Simulation summary

Task: estimate the PBEsol on HSE06 geometries result for a Rh atom occupying an In lattice site (Rh_In) in bixbyite indium oxide [Ia-3] (charge +2, spin 1, on the In site with 6 O at a mean 2.18 Å, about Ci symmetry, nucleus: In with 6 O at 2.10 to 2.39 Å, 3.37 Å from the atom with the most spin, mean of 2 alike).
Answer: e²Qq/h of ¹¹⁵In -153 MHz and Voronoi atomic spin population ρ 0.010 electrons